DFT results

Task: estimate the rev-vdW-DF2 result for a neutral V_N center (site 1 of 2) in boron nitride (P6̄m2) (supercell of 36 atoms).
Answer: M_tot per cell 0.968 Bohr magnetons and highest spin magnetic moment among all atomic sites 0.090 Bohr magnetons

Task: estimate the RPBE result for a Si_N center in gamma-lithium boronitride (1/8 substitution) (remark: doubtful: the moment doesn't fit the electron count, so bands are partly filled on this k-mesh).
Answer: M_tot per cell 0.500 Bohr magnetons and highest spin magnetic moment among all atomic sites 0.101 Bohr magnetons

Task: estimate the GGA-PBE result for a neutral Fᵢ center in R-phase bismuth iron oxide (supercell of 30 atoms).
Answer: M_tot per cell 0.997 Bohr magnetons and highest spin magnetic moment among all atomic sites 3.747 Bohr magnetons

Task: estimate the GGA-PBE result for a neutral Mg-on-Zr antisite in Mg2Zr3O8 (P63mc) (26-atom cell).
Answer: M_tot per cell 1.999 Bohr magnetons and highest spin magnetic moment among all atomic sites 0.499 Bohr magnetons